Simulation summary

crystal & symmetry & theory & remark & result \\
\hline
Ag$_2$InAsTe$_4$ & I$\bar{4}$ & r²SCAN+rVV10 & elastically unstable & theoretical density 5.70 g/cm^3 \\
Y$_6$RhZn & I4/mmm & r2SCAN & - & yttrium 4d density of states at the Fermi energy per eV per yttrium atom 0.69; rhodium 4d density of states at the Fermi energy per eV per rhodium atom 0.32; zinc 3d density of states at the Fermi energy per eV per zinc atom 0.009 \\